Simulation summary

We ran DFT (r2SCAN) on Au4Pd4Sc (space group I4/mmm, #139) and found that its 450 nm reflectance is 49 %, its 550 nm reflectance is 52 %, its 633 nm reflectance is 57 % and its 650 nm reflectance is 59 %. We ran DFT (r2SCAN) on SnAu2U (space group I4/mmm, #139) and found that its 450 nm reflectance is 49 %, its 550 nm reflectance is 64 %, its 633 nm reflectance is 69 % and its 650 nm reflectance is 69 %. We ran DFT (r2SCAN) on Ba4CaTa3O12 (space group Im-3m) and found that its 450 nm reflectance is 12 %, its 550 nm reflectance is 9 %, its 633 nm reflectance is 7 % and its 650 nm reflectance is 8 %. We ran DFT (r2SCAN) on PtIrLa2 (space group P21/m, #11) and found that its 450 nm reflectance is 57 %, its 550 nm reflectance is 56 %, its 633 nm reflectance is 54 % and its 650 nm reflectance is 54 %.